{"compound": "AsPSc2", "space_group": "R-3m, #166", "method": "r²SCAN", "shear modulus G [GPa]": 65, "Young's modulus [GPa]": 160}